Computed values

| Formula | Space group | Functional | Calculated band gap [eV] |
|---|---|---|---|
| Al6P5Sb | #156 | HSE | 0.78 |